We ran r2SCAN+rVV10 with HSE06 band edges on hexagonal BN(0001) deposited on BaPdS₂(010) and found that its hole barrier from BN into BaPdS₂ is -2.65 eV and its electron barrier from BaPdS₂ into BN is 1.67 eV.
We ran r2SCAN+rVV10 with HSE06 band edges on cubic HfO₂(110) deposited on CuGaO₂(011̄2) and found that its hole barrier from HfO₂ into CuGaO₂ is -2.06 eV and its electron barrier from CuGaO₂ into HfO₂ is 0.93 eV.
We ran r2SCAN+rVV10 with HSE06 band edges on CdSnAs₂(100) deposited on AlInAs₂(001) [zincblende (100)], fit 4 (remark: not checked against measurements) and found that its hole barrier from CdSnAs₂ into AlInAs₂ is 0.26 eV and its electron barrier from AlInAs₂ into CdSnAs₂ is -0.94 eV.
When P2/c NiWO4(010) on R-3 NiTiO3(0001) is calculated with r2SCAN+rVV10 with HSE06 band edges, the hole barrier from NiWO₄ into NiTiO₃ is -0.70 eV and the electron barrier from NiTiO₃ into NiWO₄ is -0.98 eV.
We ran r2SCAN+rVV10 with HSE06 band edges on PbSe(111) deposited on rhombohedral Ga₂O₃(0001) and found that its hole barrier from PbSe into Ga₂O₃ is 3.54 eV.
When SmSF(001) deposited on PtP₂(100) is calculated with r2SCAN+rVV10 with HSE06 band edges (remark: 4f levels left out), the hole barrier from SmSF into PtP₂ is -1.74 eV and the electron barrier from PtP₂ into SmSF is -1.46 eV.
When BiO₂(100) deposited on SnWO₄(010) is calculated with r2SCAN+rVV10 with HSE06 band edges, the hole barrier from BiO₂ into SnWO₄ is -0.73 eV and the electron barrier from SnWO₄ into BiO₂ is -0.20 eV.
We ran r2SCAN+rVV10 with HSE06 band edges on MgSb₂O₆(100) deposited on SnO₂(100) and found that its hole barrier from MgSb₂O₆ into SnO₂ is -0.12 eV and its electron barrier from SnO₂ into MgSb₂O₆ is 0.30 eV.
When cubic LaAlO₃(110) deposited on SiC₂N₄(110) is calculated with r2SCAN+rVV10 with HSE06 band edges, the hole barrier from LaAlO₃ into SiC₂N₄ is -0.11 eV and the electron barrier from SiC₂N₄ into LaAlO₃ is -0.81 eV.
We ran r2SCAN+rVV10 with HSE06 band edges on As₂Te₃(001) deposited on CaBr₂(100) and found that its hole barrier from As₂Te₃ into CaBr₂ is 3.33 eV and its electron barrier from CaBr₂ into As₂Te₃ is -1.89 eV.
We ran r2SCAN+rVV10 with HSE06 band edges on Mg₃Sb₂(0001) deposited on PoO₂(111) and found that its hole barrier from Mg₃Sb₂ into PoO₂ is 1.95 eV.
When F-43m BAs(110) on P-6m2 GaSe(0001) is calculated with r2SCAN+rVV10 with HSE06 band edges, the hole barrier from BAs into GaSe is 0.22 eV and the electron barrier from GaSe into BAs is 0.19 eV.
We ran r2SCAN+rVV10 with HSE06 band edges on Ga₂Se₃(010) deposited on Ba₂NF(101̄4) and found that its hole barrier from Ga₂Se₃ into Ba₂NF is -0.31 eV and its electron barrier from Ba₂NF into Ga₂Se₃ is -0.09 eV.
We ran hybrid DFT (HSE06) on AlSb(100) deposited on cubic CdSe(100), fit 3 and found that its hole barrier from AlSb into CdSe is 0.94 eV.
We ran r2SCAN+rVV10 with HSE06 band edges on AgBr(100) deposited on In₂Si₂O₇(110) and found that its hole barrier from AgBr into In₂Si₂O₇ is 2.35 eV and its electron barrier from In₂Si₂O₇ into AgBr is -0.49 eV.
When I41/a BaWO4(001) on Fm-3m NiO(100) is calculated with r2SCAN+rVV10 with HSE06 band edges, the hole barrier from BaWO₄ into NiO is -2.26 eV and the electron barrier from NiO into BaWO₄ is -0.68 eV.